Calculated properties

| formula | system | theory | restoring force on O at 61.01 fs [eV/Å] | restoring force on O at 88.01 fs [eV/Å] |
|---|---|---|---|---|
| fluorinated anatase TiO2(101), with 5.2 terminal F and 5.2 bridging F per nm² | recoil ejection of O from the surface, 1.16 nm² slab at 0 K, O launched at 11.64 eV along the outward normal from 1.99 Å below the top atom, 3 bonds to substrate Ti, single run | r²SCAN molecular dynamics | 0.85 | 0.21 |